First-principles data

Ga dangling-bond centre with two As and one O neighbours near the interface of Al<sub>2</sub>O<sub>3</sub> and cation-terminated In<sub>0.5</sub>Ga<sub>0.5</sub>As(001), 0.5 Å into the In0.5Ga0.5As from interface 1, the upper cation-terminated (001) face of In0.5Ga0.5As against Al2O3, total charge 0, reaction: Ga-H + HF → Ga-F + H2 by RPBE (remark: one path at one site in one model; not checked against measurements) => barrier for the forward reaction 0.47 eV, reverse energy barrier 0.99 eV, E<sub>FS</sub> − E<sub>IS</sub> -0.52 eV